DFT results

crystal & symmetry & functional & spectral extent of optical hyperbolicity [eV] & mean ε2 over 800–2500 nm (interband only, no Drude term) \\
\hline
Ca$_{2}$Al$_{3}$Si & R-3m & r²SCAN & 0.00 & 34 \\
HfNbMo$_{2}$ & P4/mmm & r²SCAN & 0.00 & 44 \\
PdAuS$_{2}$ & R-3m & r²SCAN & 0.05 & 8.5 \\
NiAgZn6 & P4/mmm & r²SCAN & 0.00 & 24 \\
Lu$_{3}$Tl$_{5}$ & Cmcm & r²SCAN & 0.00 & 54 \\
Ca$_{5}$Mg$_{2}$Al & Pbam & r²SCAN & 0.00 & 38 \\
Mg$_{4}$Au$_{2}$Sn & R-3m & r²SCAN & 0.00 & 54 \\
Y$_{2}$MgNi$_{4}$Sn$_{3}$ & P-4m2 & r²SCAN & 0.00 & 29 \\
SrAg2In & Pnma & r²SCAN & 0.00 & 39 \\
Sc$_{3}$Mg$_{13}$ & Amm2 & r²SCAN & 0.00 & 57 \\
Au5In3 & Cmcm & r²SCAN & 0.00 & 72 \\
Mg$_{3}$Au$_{4}$Ga$_{4}$ & Immm & r²SCAN & 0.00 & 49 \\